Simulation summary

Q: What does PBEsol on r²SCAN geometries give for the recoil ejection of Cl from the surface of H-covered Si(111) (one H on each first-layer Si) after incorporating 3.5 HCl units per nm² of surface (kick along the outward normal to the Cl atom, which has 1 Cl-Si bond to the surface and is outermost, 1.15 nm² cell at 0 K) (remark: the same calculation in r2SCAN missed its lab check on differences between elements' cohesive energies)?
A: The energy to remove a neutral Cl atom to infinity without relaxation is 4.66 eV.

Task: estimate the RPBE on r²SCAN geometries result for the recoil ejection of S from the surface of rearranged form of bare monoclinic HfO2(001), then modified (O replaced by S: 11.4 per nm²) (kick along the outward normal to the S atom, which has 6 S-Hf bonds to the surface and lies 1.84 Å below the highest atom, 1.06 nm² cell at 0 K) (remark: not checked against measurements).
Answer: energy to remove a neutral S atom to infinity without relaxation 5.63 eV